## LiGe2 (R-3m), +2% uniaxial strain along [0001]
DFT-LDA results
volume: 18.7 Å³/atom